DFT results

crystal & system & functional & remark & result \\
\hline
the reaction CH2CCH* + O* → CHCCH* + OH* on Rh(100) & - & rev-vdW-DF2 & - & C–H distance in the transition state, breaking bond 1.47 angstrom; transition-state H–O distance for the bond being formed 1.14 angstrom; magnitude of the imaginary frequency at the transition state in the rigid-slab approximation 1015 cm⁻¹; net adsorbate charge at the transition state from Bader analysis -0.92 e; zero-point vibrational energy correction to the forward reaction barrier -0.14 eV \\
surface dissociation step CH2CCH2* + * → CH2CCH* + H* on Hf/N-terminated HfN(100) & - & rev-vdW-DF2 & - & C–H distance in the transition state, breaking bond 1.57 angstrom; magnitude of the imaginary frequency at the transition state in the rigid-slab approximation 823 cm⁻¹; net adsorbate charge at the transition state from Bader analysis -1.16 e; zero-point vibrational energy correction to the forward reaction barrier -0.17 eV \\
reaction Ir(EtCp)(cod)* → Ir(cyclo[CCH2CH2CHCHCH2CH2CH])(EtCp)* + H* on Ir(211) precovered with 7.7 O per nm² & 1.82 nm² cell, cod: 1,5-cyclooctadiene & rev-vdW-DF2 & the barrier may be too high, as the path starts above the reactants' lowest state & C–H distance in the transition state, breaking bond 1.59 angstrom; magnitude of the imaginary frequency at the transition state in the rigid-slab approximation 845 cm⁻¹; net adsorbate charge at the transition state from Bader analysis 0.56 e; zero-point vibrational energy correction to the forward reaction barrier -0.22 eV \\